Calculated properties

- RaSr3S4 in Cmmm, Lu substituting for Sr (site 1 of 2), 1 in 12: r²SCAN a-axis lattice constant 8.717 Å, unit-cell parameter b 12.29 Å, c-axis length 4.319 Å, mean dopant–neighbour distance over the 6 closest atoms 2.776 Å, ΔV/V (per-atom volumes) -2.863 %
- Ni5SnGe in P4/mmm: r²SCAN a-axis lattice constant 3.730 Å, c-axis length 6.424 Å
- Al$_{4}$W in Cm, #8, antimony atom occupying a tungsten lattice site (11-fold site), substitution level 1/6: r²SCAN a-axis lattice constant 5.334 Å, unit-cell parameter b 17.79 Å, c-axis length 5.261 Å, mean dopant–neighbour distance over the 11 closest atoms 2.952 Å, ΔV/V (per-atom volumes) 3.358 %
- Y$_{2}$MgCa in P4mm, #99: r²SCAN a-axis lattice constant 3.657 Å, c-axis length 9.751 Å
- Au$_{2}$Ni, (001) slab, ~13 Å thick: GGA-PBEsol a-axis lattice constant 2.828 Å, unit-cell parameter b 9.360 Å, average nearest-neighbor distance 2.554 Å, out-of-plane distance between the outermost atoms 11.95 Å
- AlTa$_{2}$C MAX phase: r²SCAN a-axis lattice constant 3.075 Å, c-axis length 13.93 Å [experiment: a = 3.07, c = 13.8 Å (MAX phase)]
- MgZn3O4 in Pm, N substituting for O (site 4 of 4), 12.5% N: GGA-PBEsol a-axis lattice constant 5.179 Å, unit-cell parameter b 3.262 Å, c-axis length 5.629 Å, mean dopant–neighbour distance over the 4 closest atoms 1.964 Å, ΔV/V (per-atom volumes) 0.239 %
- Al$_{2}$Cr in Cmcm, #63, gallium atom occupying an aluminum lattice site (next to 8 Al and 6 Cr), substitution level 1/32: r²SCAN a-axis lattice constant 3.123 Å, unit-cell parameter b 13.07 Å, c-axis length 4.154 Å, mean dopant–neighbour distance over the 14 closest atoms 2.823 Å, ΔV/V (per-atom volumes) 0.011 %
- YAgZrS4 in Imma, As substituting for S (next to 1 Ag, 2 Y and 1 Zr), 1 in 16: r²SCAN a-axis lattice constant 7.583 Å, unit-cell parameter b 7.917 Å, c-axis length 11.10 Å, mean dopant–neighbour distance over the 4 closest atoms 2.710 Å, ΔV/V (per-atom volumes) 0.604 %
- SiS$_{2}$ in P2$_{1}$/c, #14, antimony atom occupying a silicon lattice site, substitution level 1/12: r2SCAN+D3(BJ) a-axis lattice constant 6.332 Å, unit-cell parameter b 7.761 Å, c-axis length 5.930 Å, mean dopant–neighbour distance over the 4 closest atoms 2.481 Å, ΔV/V (per-atom volumes) 3.119 %
- GeTe in P4/m: r²SCAN a-axis lattice constant 11.40 Å, c-axis length 4.010 Å
- Cu2Al5 in R-3m: r²SCAN a-axis lattice constant 2.775 Å, c-axis length 45.59 Å
- ordered Mg$_{0.5}$Cd$_{0.5}$S$_{0.5}$Se$_{0.5}$ in Pmc2$_{1}$, #26: HSE a-axis lattice constant 4.203 Å, unit-cell parameter b 7.236 Å, c-axis length 6.783 Å
- VRuCoSi3 in R3m, Pd substituting for Ru, 1 in 4: r²SCAN a-axis lattice constant 3.848 Å, c-axis length 19.70 Å, mean dopant–neighbour distance over the 8 closest atoms 2.480 Å, ΔV/V (per-atom volumes) 0.539 %
- Pt$_{4}$Cr in I4/m, #87: r²SCAN a-axis lattice constant 6.181 Å, c-axis length 3.931 Å, theoretical density 18.41 g/cc, average nearest-neighbor distance 2.757 Å, avg. distance from Pt to its 12 NNs 2.770 Å
- Sn$_{2}$Ag$_{3}$NiPd$_{2}$ in Pm, #6: r²SCAN a-axis lattice constant 4.957 Å, unit-cell parameter b 4.607 Å, c-axis length 5.836 Å